Q: What does MS2 give for a nanosheet of Ca1 H2 O2?
A: The electron effective mass m* is 0.76 m_e.